Calculated properties

GaN, Cu at the Ga position, neutral defect with 2 unpaired electrons, concentration 1 × 10²⁰ cm⁻³, directionally averaged by HSE06 (partly with r2SCAN force constants) + T-matrix and Boltzmann transport (remark: the same calculation in r2SCAN missed its lab check; leaves out scattering by the defect's spin or reorientation; rough, as its electronic state depends on the k-points) → κ_ph at room temperature for a 20 nm phonon-boundary scattering length 17.1 W m⁻¹ K⁻¹, κ_ph at room temperature for a 100 nm phonon-boundary scattering length 36.2 W m⁻¹ K⁻¹, κ_ph at room temperature for a 1000 nm phonon-boundary scattering length 63.1 W m⁻¹ K⁻¹
OH-terminated α-cristobalite SiO₂(101) with 4.9 single Si-OH groups per nm², band of the Si-O stretch of OH bonded to Hf and Si (one mode per cell) at the reacting site after the step O-H* + Hf(OEt)4 → O-Hf(OEt)3* + EtOH, 1.6 nm² supercell by r2SCAN+rVV10 (remark: the product may have lower forms) → mean bond length ⟨r⟩ of the stretching bonds 1.648 angstrom, longitudinal interatomic force constant (Cartesian IFC) of the bond 22.6 eV/Å²
the reaction C6H6* → cyclo[CCHCHCHCHCH]* + H* on Si-terminated tetragonal WSi2(112) precovered with 14.5 Si per nm², 1.24 nm² cell by RPBE//rev-vdW-DF2 (remark: the search may have missed a lower arrangement of the layer) → TS energy vs. gas-phase reactant 0.95 eV, E_TS(covered) − E_TS(clean), both relative to the gas phase -0.11 eV
gaseous Al(acac)2, name: bis(acetylacetonato)aluminium by G0W0@ωB97X-D3(BJ)//ωB97X-D3(BJ) (remark: not checked against measurements) → binding energy of occupied level 37 counted down from the HOMO, degenerate levels counted once 21.7 eV, binding energy of occupied level 38 counted down from the HOMO, degenerate levels counted once 23.0 eV, binding energy of occupied level 39 counted down from the HOMO, degenerate levels counted once 23.5 eV, binding energy of occupied level 40 counted down from the HOMO, degenerate levels counted once 23.8 eV, binding energy of occupied level 41 counted down from the HOMO, degenerate levels counted once 24.9 eV, binding energy of occupied level 42 counted down from the HOMO, degenerate levels counted once 25.7 eV
gaseous ZnEt2(NH3), name: amminediethylzinc by G0W0@ωB97X-D3(BJ)//ωB97X-D3(BJ) (remark: not checked against measurements) → binding energy of occupied level 8 counted down from the HOMO, degenerate levels counted once 13.9 eV, binding energy of occupied level 9 counted down from the HOMO, degenerate levels counted once 14.1 eV, binding energy of occupied level 10 counted down from the HOMO, degenerate levels counted once 14.3 eV, binding energy of occupied level 11 counted down from the HOMO, degenerate levels counted once 14.5 eV, binding energy of occupied level 12 counted down from the HOMO, degenerate levels counted once 15.3 eV, binding energy of occupied level 13 counted down from the HOMO, degenerate levels counted once 15.4 eV
clean Cu(111), Si atom (bonded to N and 3 C) of intact adsorbed SiMe3(NH2), θ = 1.14 nm⁻² by r2SCAN+rVV10 → d(Si–N) 1.79 angstrom, d_min(Si–C) 1.86 angstrom, Si-C bond length (max) 1.87 angstrom, height along the surface normal, measured from the adsorbate-free slab's topmost heavy atom 3.5 angstrom
bulk solid BaF₂ in Fm-3m, etch reaction BaF2(s) + H(Me2amd)(g) → BaF(Me2amd)(g) + HF(g) (Me2amd = N,N'-dimethylacetamidinate) by HSE06-D3(BJ)//r2SCAN+rVV10 (remark: only r2SCAN+rVV10 has a lab check's verdict) → overall reaction energy per atom removed 4.60 eV
clean Rh(111), band of the antisymmetric Rh-N stretch of NH2 bonded to two Rh (2 modes per cell) at the reacting site after the step N2H4 → NH2* + NH2* (N2H4 dissociates at its N-N bond), 1.0 nm² supercell by rev-vdW-DF2 (remark: the product may have lower forms) → mean bond length ⟨r⟩ of the stretching bonds 2.067 angstrom
4H-SiC in P6₃mc, hexagonal, Ni at the Si position, polytype 4H, Si h-site, defect charge -2, spin 2S = 2, no carrier-phonon scattering, orientational average by HSE06 (partly with r2SCAN force constants) + T-matrix and Boltzmann transport (remark: the same calculation in r2SCAN missed its lab check on dopants that give free carriers; the defect's scattering is probably a little low; leaves out scattering by the defect's spin or reorientation; rough, as it's largely extrapolated to long waves; from a small supercell, whose images affect the defect strongly) → κ_L at room temperature with 1 × 10²¹ defects/cm³ 71.8 W m⁻¹ K⁻¹
heterostructure of monolayer PtSe₂ on polar monolayer CuGaP₂Se₆, √3×√3/1×1 supercell, twist angle 30°, polar layer strained to match, its polarization pointing toward PtSe₂, which is on its Cu side by HSE06 on r2SCAN+rVV10 geometries (remark: not checked against measurements) → valence band discontinuity (E_v of PtSe₂ minus E_v of the polar layer) 0.116 eV, PtSe₂ VBM with respect to the vacuum level below the polar layer -6.379 eV, ΔE_C (PtSe₂ − polar layer) 0.085 eV, energy of the PtSe₂ conduction band bottom minus the vacuum energy under the polar layer -4.464 eV
association complex formed by Ga(C₂H₅)(CH₃)₂ and Zn(C₂H₅)₂ in the gas phase before they exchange ligands to yield Ga(C₂H₅)₂(CH₃) and Zn(C₂H₅)(CH₃), 2S+1 = 1 by ωB97X-D3(BJ) → zinc–carbon distance for the bond that the reaction forms 2.84 angstrom, MBO of the Zn–C bond that forms in the reaction 0.08
baddeleyite-type HfO₂, In–Ti defect pair (In_Hf–Ti_Hf), charge -1, atom: In with 7 O at 2.11 to 2.40 Å, part of the defect by r2SCAN ΔSCF (remark: such values missed their lab check, which had only other elements) → In 3d core-level shift with respect to In_Hf in the -1 charge state 0.13 eV, initial-state contribution to the In 3d core-level shift relative to substitutional In on the Hf site in charge state -1 0.15 eV, final-state contribution to the In 3d core-level shift relative to In on the Hf site in charge state -1 -0.02 eV
β-Ga₂O₃(010) without adsorbates, reaction H2 → H* + H* (dissociative adsorption), surface cell area 1.37 nm² by HSE06-D3(BJ)//r2SCAN+rVV10 (remark: r2SCAN+rVV10 missed its lab check on barriers; a product with both H on O may be much lower) → activation energy for the back reaction 0.91 eV
CoSi₂ in Fm-3m, cubic, randomly distributed substitutional Sn on Si sites, Si-site fraction 4%, overall site fraction 2.9/100, no phonons, direction-averaged by PBEsol + Kubo-Greenwood (remark: the extrapolation to zero broadening is over 20% unsure) → residual (zero-temperature) resistivity 4.1 μΩ cm, residual resistivity per unit defect concentration 1.4 μΩ cm per % of sites
anatase TiO₂, Mn at the Ti position, charge 0, spin 3/2, about D2d symmetry, nucleus: Mn with 6 O at 1.89 to 1.90 Å, part of the defect and with the most spin by DD-PBE0 on HSE06 geometries (remark: transition-metal guests' couplings missed their lab check; the orbital term is left out, and may be large) → isotropic hyperfine constant a of ⁵⁵Mn -128 MHz, A_aniso(⁵⁵Mn) (A∥ = A_iso + 2A_aniso) 0.41 MHz
amorphous In2O3, O atom (bonded to 4 In; 2.73 Å from the defect) at an O vacancy holding two H (charge 0; as two H on metals; the missing O was bonded to 4 In; nearest metals In at 2.0 Å, In at 2.2 Å, In at 2.3 Å, In at 2.4 Å and In at 3.3 Å) by LAK on r2SCAN geometries (remark: such values missed their lab check; a learned potential made the glass) → ¹⁷O QCC (C_Q) 1.30 MHz
a-InGaZnO (In:Ga:Zn = 2:1:3), O atom (neighbours Ga at 1.88 Å (which has 5 O), In at 2.19 Å (6 O), In at 2.22 Å (6 O), In at 2.29 Å (6 O)), non-defective cell, melt-quench realization 5, spectrum broadened by 1 eV, photon energies calibrated using the experimental ZnO peak by r2SCAN with half a core hole (remark: such values missed their lab check; a learned potential made the glass) → E_onset (O K-edge, σ = 0.25 Mb) 531.92 eV, centroid energy of the O K-edge absorption spectrum between 528 and 548 eV 538.82 eV, 1st peak energy in O K-XANES (of 3 peaks) 534.3 eV, O K-edge NEXAFS peak energy (2nd peak out of 3) 537.1 eV, O K-edge absorption peak energy (3rd of 3 peaks) 540.2 eV
Si₀.₅Ge₀.₅(100)-2×1 with one Cl saturating the dangling bond of each dimer atom, etch step (*GeCl)(*Si)2SiCl + HCl(g) → (*GeCl)(*Si)SiCl2 + *SiH (HCl breaking the Si-Si back bond), Si site, nearest neighbors before the step: Cl 2.05 Å, Si 2.34 Å, Si 2.36 Å, Ge 2.47 Å, bond broken: 2.36 Å, cell area: 1.22 nm² by transition-state theory on HSE06-D3(BJ)//r2SCAN+rVV10 (remark: r2SCAN+rVV10 missed its lab check on barriers; one random arrangement of the alloy) → decadic logarithm of the barrier-crossing frequency per vacant site in s⁻¹ from the gas at 1 Torr and 25 °C -22.8, decadic logarithm of the barrier-crossing frequency per vacant site in s⁻¹ from the gas at 1 Torr and 250 °C -11.8, decadic logarithm of the barrier-crossing frequency per vacant site in s⁻¹ from the gas at 1 Torr and 600 °C -5.8, log base 10 of the per-second reaction rate constant of the adsorbed species at 25 °C -16.7, log base 10 of the per-second reaction rate constant of the adsorbed species at 250 °C -4.8
Ge on Hf's site near the interface of monoclinic HfO2(001) on amorphous SiO2, 0.5 Å into the monoclinic HfO2 from interface 2, at a site bonded to 7 O by HSE (remark: one site in one model; this method missed its lab check) → A_iso(73Ge) of the atom with the highest spin population, q = -1 -996.5 MHz
clean (-111)-oriented monoclinic ZrO₂ surface, surface Zr atom (bonded to 5 O, and to Cl of the adsorbate; 1.0 Å below the adsorbate-free surface's top heavy atom; one of 2 alike) beside the adsorbed product of the step SiCl3* → SiCl2* + Cl* (earlier: Si2Cl6 dissociates at its bond to SiCl3; SiCl3 = trichlorosilyl), θ = 0.75 nm⁻² by r2SCAN+rVV10 (remark: the product may have lower forms) → d_min(Zr–O) 1.94 angstrom, Zr-O bond length (max) 2.18 angstrom, distance from surface Zr to the bonded Cl atom of the adsorbate 2.99 angstrom
dissociation of surface-bound SiH₂N(C(CH₃)(NCH₃))(CH₃) into surface-bound SiHN(C(CH₃)(NCH₃))(CH₃) and H on Ni/Si-terminated NiSi(010) (axes b < a < c) by rev-vdW-DF2 (remark: this method missed its lab check; the surface itself rearranges; the saddle is mainly another motion than the bond's breaking) → reaction barrier measured from the adsorbed reactant 0.11 eV
W in Im-3m, cubic, Sb replacing W at a ⟨100⟩ dislocation of edge character, b = ⟨100⟩, ξ ∥ ⟨011⟩, (011) glide plane, defect repeated periodically every 8.9 Å along the line by GGA-PBEsol → d_NN(Sb) at the dislocation core 2.64 angstrom, Löwdin charge on Sb at the dislocation core -0.03 e, separation between the most favourable binding site and the centre of the dislocation core 1.5 angstrom, ΔV/V (Voronoi) of its most favorable site in the clean core 24.5 %
Ta in Im-3m, cubic, kink in the [001]-directed step bounding the (110) terrace, from the unreconstructed (10 5 -1) vicinal surface, kink spacing 8.2 Å, terrace width 7.0 Å by RPBE on rescaled PBEsol geometries (remark: the same calculation in r2SCAN+rVV10 missed its lab check) → kink formation energy E_k 257 meV, inverse linear density of thermal kinks estimated at 25 °C with no kink–kink interaction 3600 nm, inverse linear density of thermal kinks estimated at 200 °C with no kink–kink interaction 90 nm, inverse linear density of thermal kinks estimated at 400 °C with no kink–kink interaction 14 nm
0.25 ML O(fcc)/Ir(111)-(2×2), C atom (bonded to 2 H, N and C; one of 2 alike) of intact adsorbed HNEt2, θ = 0.98 nm⁻² by r2SCAN ΔSCF on r2SCAN+rVV10 geometries (remark: its lab check passed, but had no case like this) → C 1s core-level binding energy relative to E_F (calibrated against one experimental peak) 285.04 eV
aqueous-phase scission of the germanium–oxygen bond in GeH(SiH₃)₂-OH (a molecular model for SiGe) by H₃PO₄, with 3 extra explicit water molecules and 1 M etchant, via an associative route by PBE0-D3(BJ)/SMD//B3LYP-D4 (remark: this method missed its lab check; the change with temperature is unreliable) → log10 k (Eyring, per bond, k in s⁻¹, 80 °C, 1 M etchant) 5.1, log10 k (Eyring, per bond, k in s⁻¹, 160 °C, 1 M etchant) 4.8
the reaction RuF5(g) + 4/3 Al(CH3)3(g) → RuAl(s) + 1/3 AlF3(g) + 4 CH3F(g) by ωB97M(2) with measured sublimation enthalpies and rev-vdW-DF2's formation energy of the solid (remark: the same calculation in ωB97M-V missed its lab check) → ΔH_r at 298 K -5.80 eV
ordered Mg₀.₇₅Cd₀.₂₅Te in P-43m, cubic, Hf at the Mg position, ordered alloy by HSE → FWHM at room temperature of the luminescence from hole capture by a centre of charge +1 0.29 eV
gas-phase dissociation Te(NH2)(OtBu) → Te(OtBu) + NH2 by r2SCAN-D4//ωB97X-D3(BJ) (remark: not checked against measurements) → BDE at 0 K 2.24 eV
thermal ALD of MoSi2 on Mo/Si-terminated tetragonal MoSi2(110) from MoCl5, then Si2Cl6, then H2, doses: 10 Pa for 2 s then 100 Pa for 10 s then 100 Pa for 10 s, with 5 s purges by a mean-field microkinetic model on RPBE//rev-vdW-DF2 (worse than guessing on published processes) (remark: this model missed its lab check; some by-products' volatility is assumed; no growth of MoSi2; that may be false, as this functional puts deposition too far uphill; the amount may depend on the film's assumed reach) → net GPC (Mo, 200 °C) 0.00 atoms/nm², net GPC (Si, 200 °C) 0.00 atoms/nm², net GPC (Mo, 300 °C) -0.011 atoms/nm², net GPC (Si, 300 °C) -0.021 atoms/nm²
amorphous Ga-Zn oxide (Ga:Zn = 1:2), O atom (bonded to 1 Ga and 3 Zn; to 4 Zn without the defect; 3.75 Å from the defect) at interstitial H (charge +1; as a hydroxyl; nearest metals Zn at 2.3 Å, Zn at 2.4 Å, Ga at 2.6 Å, Zn at 2.7 Å and Zn at 3.1 Å) by r²SCAN (remark: not checked against measurements; a learned potential made the glass; includes a lasting rearrangement of the glass; without the cell's charged background, about 0.2 eV higher per unit of positive charge; with the core hole its sign may differ) → initial-state ΔBE(O 1s) vs. the O mean in the defect-free film 0.50 eV, O 1s binding energy shift without final-state effects, relative to the same atom in the absence of the defect 0.40 eV
interstitial-type O defect near the boundary of non-crystalline HfO₂ on non-crystalline In₂O₃, at a depth of 5.0 Å in amorphous In₂O₃ from interface 2, bonded to 2 In + 1 O for q = +2 and to 3 In for q = -2 by r²SCAN (remark: one site in one model; one charge is only metastable; the glass itself may hold the carrier; includes a wider rearrangement of the stack; the defect moves or rebonds away from this site; not converged with the cell's size; the same calculation in HSE06 missed its lab check) → (0/-1) charge transition level above the VBM of amorphous In₂O₃ 1.40 eV, (0/-2) charge transition level above the VBM of amorphous In₂O₃ 1.17 eV
gaseous MnCp(CO)2(PH3), name: dicarbonyl(cyclopentadienyl)(phosphine)manganese by G0W0@ωB97X-D3(BJ)//ωB97X-D3(BJ) (remark: not checked against measurements) → binding energy of occupied level 19 counted down from the HOMO, degenerate levels counted once 18.2 eV, binding energy of occupied level 20 counted down from the HOMO, degenerate levels counted once 21.5 eV, binding energy of occupied level 21 counted down from the HOMO, degenerate levels counted once 22.8 eV, binding energy of occupied level 22 counted down from the HOMO, degenerate levels counted once 27.2 eV, binding energy of occupied level 23 counted down from the HOMO, degenerate levels counted once 33.5 eV